compound  symmetry  system  functional  C vibrational energy ħω (lowest of three modes, frozen host lattice) [meV]  energy quantum of the second-highest of the three localised carbon vibrations with the host held fixed [meV]  highest vibrational mode energy ħω of C (host atoms fixed) [meV]
VSi2  P6222  C trapped at a vacancy of V, C next to 4 Si and 1 V  DFT-r2SCAN  59  74  81
V2N  P-31m  C trapped at a vacancy of V, C next to 6 V, host N displaced off the lattice sites  DFT-r2SCAN  82  84  86
palladium silicide (Pd2Si)  P-62m  V_Pd–C complex, the lowest of the inequivalent Pd sites, C next to 2 Si and 2 Pd  DFT-r2SCAN  34  45  98
diniobium nitride (Nb2N)  P-31m  V_N–C complex, the lowest of the inequivalent N sites, C next to 6 Nb  DFT-r2SCAN  76  78  78
molybdenum phosphide (MoP)  P-6m2  V_P–C complex, C next to 6 Mo  DFT-r2SCAN  40  52  52